Simulation summary

[DFT (r2SCAN)] ZnBaSbF7 (P21/c, #14): zz component of the Ba electric-field-gradient tensor in its principal axis system = -12.2 ×10²¹ V/m², η_Q(Ba) = 0.32, magnitude of the Ba quadrupole coupling constant = 69.6 MHz, frequency of the uppermost Ba NQR line = 35.4 MHz, zz component of the Zn electric-field-gradient tensor in its principal axis system = -6.59 ×10²¹ V/m², η_Q(Zn) = 0.27
[DFT (r2SCAN)] In2ZnZr (P4/mmm, #123): zz component of the Zr electric-field-gradient tensor in its principal axis system = 0.84 ×10²¹ V/m², η_Q(Zr) = 0.00, magnitude of the Zr quadrupole coupling constant = 3.58 MHz, frequency of the uppermost Zr NQR line = 1.07 MHz, zz component of the Zn electric-field-gradient tensor in its principal axis system = 4.80 ×10²¹ V/m², η_Q(Zn) = 0.00